Computed values

crystal	space group	system	method	remark	smallest-magnitude principal value of the ⁶⁹Ga hyperfine tensor [MHz]	intermediate-magnitude principal value of the ⁶⁹Ga hyperfine tensor [MHz]	principal value of A(⁶⁹Ga) with the greatest magnitude [MHz]
wurtzite GaN	P63mc	vacancy of N, charge 0, spin 1/2, about Cs symmetry, nucleus: Ga with 3 N at 1.95 to 2.00 Å, 3.16 Å from the atom with the most spin, mean of 2 alike	HSE06	the isotropic part lacks core polarization	678	679	774
beta-Ga2O3	C2/m	vacancy of Ga next to a vacancy of O, charge 0, spin 1/2, on the Ga site with 4 O at a mean 1.84 Å and the O site with 3 Ga at a mean 1.91 Å, about Cs symmetry, nucleus: Ga with 4 O at 1.81 to 1.89 Å, 3.29 Å from the atom with the most spin, mean of 2 alike	HSE06	the isotropic part lacks core polarization	-1.59	-2.77	-2.98